Compound & Symmetry & Case & Method & Remark & Conduction-band effective mass [m₀] & observed \\
\hline
tetragonal potassium tetrabromopalladate(II) & P4/mmm & - & SCAN & - & 0.79 & - \\
rock-salt strontium sulfide & - & +3% shear strain between [001] and [110] & GLLB-SC & doubtful & 0.44 & - \\
GaAlN2 & P3m1 & - & PBEsol+D3(BJ) & - & 0.24 & - \\
monoclinic ordered Mg3Sb1.5As0.5 & Cm & - & LDA & doubtful: the gap is so narrow that the bands may be inverted & 0.23 & - \\
akimotoite (magnesium metasilicate) & R-3 & - & PBEsol & - & 0.39 & - \\
zinc-blende aluminum arsenide & F-43m & - & r²SCAN & - & 0.32 & electron mass 0.71 m_e (density-of-states, X minimum) \\
trigonal ScIn2N3 & P-3m1 & - & LDA & - & 0.16 & - \\
γ-magnesium orthosilicate & - & at 2.5 GPa & PBEsol & - & 0.39 & - \\
rock-salt strontium selenide & - & +1.5% uniaxial strain along [001], other dimensions held & PBEsol & doubtful & 0.38 & - \\
wurtzite boron phosphide & - & at 2 GPa & PBEsol & - & 0.34 & BP (zincblende, F-43m) at ambient pressure: electron mass 0.67 m_e (300 K) \\
SrGaSiH & P3m1 & +2% biaxial strain in the (0001) plane, other dimensions held & PBE & - & 0.26 & - \\
zinc-blende InP & F-43m & -2.4% uniaxial strain along [110] & TPSS & - & 0.05 & unstrained InP (zincblende, F-43m): electron mass 0.077 m_e (300 K) \\
rock-salt barium sulfide & - & +0.75% biaxial strain in the (111) plane & r²SCAN & - & 0.45 & - \\
3C-SiC & F-43m & - & TPSS & doubtful: the result may have an error that comes from the set-up or the analysis & 0.29 & electron mass 0.31 m_e (zincblende) \\
cesium silver bismuth chloride double perovskite & Fm-3m & - & SCAN & - & 0.38 & - \\
cubic carbon & Fd-3m & - & GLLB-SC & - & 0.39 & electron mass 0.386 m_e (diamond, single crystal, conductivity, time-resolved cyclotron resonance) \\